Q: What does rVV10 give for a 2D sheet of Br1 Ca1 O1 [C2/m] (thickness of 2 layers)?
A: The mh* (harmonic average over directions) is 0.821 m_e.

Task: estimate the LDA result for Al1 P1 S1 Zn1 [R3m].
Answer: mh* (harmonic average over directions) 0.347 m_e

Task: estimate the rVV10 result for a 2D sheet of zirconium fluoride [Ccce] (thickness of 2 layers) (remark: doubtful).
Answer: mh* (harmonic average over directions) 2.499 m_e

Q: What does r²SCAN+D3(BJ)-ATM give for As2 Cu1 Mg2 O8 [P-1] (remark: doubtful)?
A: The mh* (harmonic average over directions) is 3.387 m_e.

Task: estimate the PBEsol result for strontium hexafluorotitanate [Fm-3m] (remark: doubtful).
Answer: mh* (harmonic average over directions) 6.208 m_e

Task: estimate the r²SCAN result for Cd3 Mg1 S1 Se3 [Cm].
Answer: mh* (harmonic average over directions) 0.387 m_e

Task: estimate the LDA result for Bi2 Pt1 Ru1 Ti2 [I-42d].
Answer: mh* (harmonic average over directions) 0.512 m_e

Q: What does r²SCAN+D3(BJ) give for Te2SeO7 [Pmn21]?
A: The mh* (harmonic average over directions) is 1.611 m_e.

Task: estimate the PBEsol result for C3 O9 Pb1 Sr2 [C2].
Answer: mh* (harmonic average over directions) 5.048 m_e

Task: estimate the r²SCAN+D3(BJ) result for a sheet of CdAlCl4 [P-1] (1 layer) (remark: doubtful).
Answer: mh* (harmonic average over directions) 3.945 m_e

Task: estimate the rVV10 result for a 2D sheet of γ-palladium chloride (thickness of 4 layers).
Answer: mh* (harmonic average over directions) 1.422 m_e

Task: estimate the r²SCAN+SOC result for Cu1 S3 Sc1 Sn1 [Cmc21].
Answer: mh* (harmonic average over directions) 1.219 m_e

Task: estimate the r²SCAN+rVV10 result for a 2D sheet of palladium selenite [C2/m] (thickness of 3 layers).
Answer: mh* (harmonic average over directions) 1.269 m_e

Task: estimate the rev-vdW-DF2 result for S8 Se3 Te1 W6 [Cm] (remark: doubtful).
Answer: mh* (harmonic average over directions) 0.872 m_e

Q: What does r²SCAN+D3(BJ)-ATM give for F6 Mg1 Mo1 [C2/m]?
A: The mh* (harmonic average over directions) is 6.545 m_e and the maximum atom-resolved spin moment is 1.262 μB.

Q: What does PBEsol give for Cu1 Rb1 S2 Zn1 [Cmme] (remark: doubtful)?
A: The mh* (harmonic average over directions) is 1.351 m_e.

Q: What does LDA give for Br6 Ge1 Sc1 Tl1 [P312] (remark: doubtful)?
A: The mh* (harmonic average over directions) is 5.852 m_e.

Task: estimate the r²SCAN result for sodium peroxide [P63/mmc] (remark: doubtful).
Answer: mh* (harmonic average over directions) 2.197 m_e

Task: estimate the LDA result for a sheet of ScInS3 [Cmc21] (2 layers).
Answer: mh* (harmonic average over directions) 1.069 m_e

Task: estimate the r²SCAN result for Cs1 F6 La1 Rb2 [C2/m] (remark: doubtful).
Answer: mh* (harmonic average over directions) 3.156 m_e

Task: estimate the r²SCAN+rVV10 result for MoW3O12 [Cm] (remark: doubtful).
Answer: mh* (harmonic average over directions) 1.688 m_e

Q: What does TASK give for Cu3 S1 Se3 V1 [R3m]?
A: The mh* (harmonic average over directions) is 0.687 m_e.

Q: What does r²SCAN give for In4Ga4Al4P11N [Fmm2]?
A: The mh* (harmonic average over directions) is 0.307 m_e and the mixing energy relative to InGaAlN3 and InGaAlP3 in the Pmm2 structure is 43.36 meV atom⁻¹.

Task: estimate the AM05 result for Al3 Ga1 P2 Sb2 [Cm].
Answer: mh* (harmonic average over directions) 0.202 m_e